Formula & System & Functional & Remark & Electron-impact ionization rate coefficient (Maxwellian electrons, kT = 2 eV) [m³/s] & Electron-impact ionization rate coefficient (Maxwellian electrons, kT = 3 eV) [m³/s] & Electron-impact ionization rate coefficient (Maxwellian electrons, kT = 5 eV) [m³/s] & Electron-impact ionization rate coefficient (Maxwellian electrons, kT = 10 eV) [m³/s] \\
\hline
gaseous GaHCl2 & name: dichlorohydridogallium & binary-encounter-Bethe (BEB) theory on G0W0 levels//ωB97X-D3(BJ) & not checked against measurements & 1.7e-16 & 1.7e-15 & 1.3e-14 & 6.9e-14 \\
gaseous La(OMe)3 & name: trimethoxolanthanum & binary-encounter-Bethe (BEB) theory on G0W0 levels//ωB97X-D3(BJ) & not checked against measurements & 7.1e-16 & 5.2e-15 & 3.1e-14 & 1.5e-13 \\
gaseous Nb(NtBu)F2 & name: (tert-butylimido)difluoroniobium & binary-encounter-Bethe (BEB) theory on G0W0 levels//ωB97X-D3(BJ) & not checked against measurements & 4.9e-16 & 3.8e-15 & 2.5e-14 & 1.3e-13 \\
gaseous Cu(nacnac)(C2H4) & name: (N,N'-dimethyl-2,4-pentanediiminato)(ethylene)copper & binary-encounter-Bethe (BEB) theory on G0W0 levels//ωB97X-D3(BJ) & not checked against measurements & 1.6e-15 & 9.1e-15 & 4.8e-14 & 2.3e-13 \\
gaseous C3F6 & name: hexafluoropropene & binary-encounter-Bethe (BEB) theory on G0W0 levels//ωB97X-D3(BJ) & not checked against measurements & 5e-17 & 5.8e-16 & 5.8e-15 & 4.5e-14 \\
gaseous ZnBr & name: zinc monobromide & binary-encounter-Bethe (BEB) theory on G0W0 levels//ωB97X-D3(BJ) & not checked against measurements & 4.2e-16 & 2.9e-15 & 1.6e-14 & 6.8e-14 \\
gaseous Ti(NEt2)4 & name: tetrakis(diethylamido)titanium & binary-encounter-Bethe (BEB) theory on Hartree-Fock orbitals with an ωB97M-V threshold & not checked against measurements & 1.9e-15 & 1.2e-14 & 7.1e-14 & 3.7e-13 \\
gaseous HfCp2Cl2 & name: dichlorobis(cyclopentadienyl)hafnium & binary-encounter-Bethe (BEB) theory on G0W0 levels//ωB97X-D3(BJ) & not checked against measurements & 1.2e-15 & 9e-15 & 5.4e-14 & 2.6e-13 \\
gaseous MoCl3(OMe) & name: trichloro(methoxo)molybdenum & binary-encounter-Bethe (BEB) theory on G0W0 levels//ωB97X-D3(BJ) & not checked against measurements & 4.7e-16 & 4e-15 & 2.7e-14 & 1.4e-13 \\
gaseous LuS & name: lutetium monosulfide & binary-encounter-Bethe (BEB) theory on G0W0 levels//ωB97X-D3(BJ) & not checked against measurements & 1.5e-15 & 7.6e-15 & 3.2e-14 & 1.1e-13 \\
gaseous SbI & name: antimony monoiodide & binary-encounter-Bethe (BEB) theory on G0W0 levels//ωB97X-D3(BJ) & not checked against measurements & 9.6e-16 & 5.8e-15 & 2.9e-14 & 1.1e-13 \\
gaseous GaEt3 & name: triethylgallium (TEGa) & binary-encounter-Bethe (BEB) theory on G0W0 levels//ωB97X-D3(BJ) & not checked against measurements & 5.8e-16 & 4.6e-15 & 3e-14 & 1.5e-13 \\